| Formula | Symmetry | Case | Method | Remark | Result |
|---|---|---|---|---|---|
| Zr-substituted perovskite BaTiO3 (6 Zr on Ti sites per 8 formula units) | - | one quasi-random cell, stress-free, space group Cmc21, pseudocubic axes a ≤ b ≤ c, single domain at 0 K and fixed strain | LDA | the same calculation in r2SCAN+rVV10 missed its lab check; the cell is polar, so this may be a frozen ferroelectric's response | mean static permittivity 75.2; static permittivity along a 90.6; static permittivity along b 90.6; static permittivity along c 44.3 |
| gas-phase dissociative ionization e⁻ + GeMe3(OSiH3) → GeMe2(OSiH3)⁺ + CH3 + 2 e⁻ | - | - | ωB97M-V//ωB97X-D3(BJ) | not checked against measurements | thermochemical threshold energy at 0 K 9.89 eV |
| a-In-Mg-O with an In:Mg atomic ratio of 5:1 | - | - | HSE06 | a learned potential made the glass; not checked against measurements; this method's gaps are too narrow, to judge by measurements on In-Ga-Zn oxides; larger cells give narrower gaps | calculated gap with tail states 2.15 eV |
| polar orthorhombic (Pca21) Hf0.5Zr0.5O2 with La on 6.25% of the cation sites and compensating vacancies on 1.56% of the O sites | - | (111) film at -3% biaxial strain, one quasi-random Hf15Zr15La2O63 cell, lowest unconstrained path found for polarization reversal in 32 formula units | LDA | not checked against measurements | switching barrier 26.5 meV per formula unit |
| Cl/Si(100), coverage 1.7 Cl nm⁻², adsorbed on the clean p(2×2) buckled-dimer reconstruction | - | reaction 1/2 Cl2(g) → Cl(surface), cell area 1.18 nm² | RPBE//r2SCAN+rVV10 | r2SCAN+rVV10 missed its lab check on metals | mean reaction energy (from zero up to this coverage) -2.38 eV |
| zinc-blende CdS | - | In_Cd defect, Δμi = 0 for all elements, relative to the elemental phases | rev-vdW-DF2 with HSE06 band edges | not checked against measurements | formation energy with Fermi level in mid gap -0.31 eV; most stable charge with Fermi level in mid gap 1 e |
| methylated a-SiO2 (SiOCH model) with 2.8 Si-CH3 and 1.4 OH per nm² | - | reaction GeH4 → GeH3* + H* (with the H going to the surface's O, opening one of the surface's Si-O bonds), surface cell area 1.45 nm², p = 10 Pa | transition-state theory on rev-vdW-DF2//r2SCAN+rVV10 | this method missed its lab check on sticking probabilities; a lower path may exist; one patch of a glass that a learned potential made; the slab may have a lower form; with estimated vibrations | log10 of the net rate per site in s⁻¹, ignoring competing reactions (150 °C) -27.6; log10 of the net rate per site in s⁻¹, ignoring competing reactions (250 °C) -22.0; log10 of the net rate per site in s⁻¹, ignoring competing reactions (350 °C) -18.2; log10 of the net rate per site in s⁻¹, ignoring competing reactions (450 °C) -15.5 |
| amorphous indium gallium oxide with an atomic In:Ga ratio of 1:5 | - | In atom (bonded to 5 O; 2.76 Å from the defect) at an O vacancy holding two H (charge 0; as two H on metals; the missing O was bonded to 1 In and 3 Ga; nearest metals Ga at 2.1 Å, Ga at 2.1 Å, In at 2.3 Å, Ga at 2.8 Å and In at 3.5 Å) | r2SCAN | such values missed their lab check, which had only other elements; a learned potential made the glass | quadrupole coupling C_Q of ¹¹⁵In -138 MHz; field-gradient asymmetry η 0.52 |
| amorphous Ta2O5 with 4.7 OH per nm² | - | 3-hexyne adsorbed, 1.27 nm² cell | transition-state theory on r2SCAN+rVV10 | not checked against measurements; one patch of a glass that a learned potential made; the slab has a lower form | Arrhenius activation energy of molecular desorption (250 °C) 0.88 eV; log10 of the prefactor of molecular desorption in s⁻¹ (250 °C) 17.1; log10 of the rate constant of molecular desorption in s⁻¹ (150 °C) 6.5; log10 of the rate constant of molecular desorption in s⁻¹ (250 °C) 8.6; log10 of the rate constant of molecular desorption in s⁻¹ (350 °C) 9.9; log10 of the rate constant of molecular desorption in s⁻¹ (450 °C) 10.9 |
| bixbyite In2O3 | Ia-3, cubic | (N_O–F_i) defect complex, charge -1, spin 1/2, about C1 symmetry, nucleus: In with 5 O at 2.12 to 2.27 Å and 1 F at 2.22 Å, 2.57 Å from the atom with the most spin | r2SCAN on HSE06 geometries | a lower, rearranged state exists | quadrupole coupling eQVzz/h of ¹¹⁵In -130 MHz; net spin on the atom (in its Voronoi cell) 0.011 electrons |
| otherwise H-terminated GaN(0001) | - | reaction CH3* + H* → CH4(g) (recombinative desorption) at two neighbouring top atoms (In-CH3 and Ga-H), θ_H = 0.75 ML, cell area 1.05 nm² | ωB97M-V//r2SCAN+rVV10 | r2SCAN+rVV10 missed its lab check on barriers | activation barrier 2.94 eV; reverse barrier (from the adsorbed products) 1.90 eV |
| gas-phase ion-pair formation e⁻ + SnCl3(OEt) → SnCl3⁻ + OEt⁺ (rearranged) + e⁻ | - | - | PBE0-D3(BJ)//ωB97X-D3(BJ) | not checked against measurements | thermochemical threshold energy at 0 K 5.25 eV |
| amorphous gallium zinc oxide with an atomic Ga:Zn ratio of 1:2 | - | Ga atom (bonded to 4 O at 1.82 to 1.89 Å), defect-free, melt-quenched sample 1 | HSE06 on r2SCAN geometries | such values missed their lab check; a learned potential made the glass | quadrupole coupling C_Q of ⁷¹Ga 21.6 MHz |
| hydroxylated m-HfO2(-111) (2.3 terminal OH and 2.3 μ-OH per nm²) | - | band of the O-H stretch of OH bonded to Hf (one mode per cell) at the reacting site before the step OH* + aniline → NHPh* + H2O, simulation cell of 1.3 nm² | PBEsol | - | mean length of the stretching bonds 0.972 Å |
| amorphous InGaZnO4 surface bearing 6.9 OH groups per nm² | - | tetrakis(dimethylamido)hafnium adsorbed on a full inhibitor layer of butanethiol (bound by BuSH + OH* → C4H9S* + H2O; 5.2 per nm²), supercell area of 1.16 nm² | transition-state theory on r2SCAN+rVV10 | not checked against measurements; one patch of a glass that a learned potential made; the slab has a lower form; with estimated vibrations | log10 of the rate constant of molecular desorption in s⁻¹ (150 °C) 11.9 |
| cleavage of adsorbed SiCl2I2 into adsorbed SiClI2 and one Cl adatom on the Si-terminated (021) face of TiSi2 in the C49 structure (lattice constants ordered a < c < b) | - | - | harmonic transition-state theory on RPBE//rev-vdW-DF2 | the surface itself rearranges; an adsorbate has partly split; a lower path, on which other bonds change too, may exist | log10 of the backward rate constant in s⁻¹ (300 °C, per site at unit coverages) 1.6 |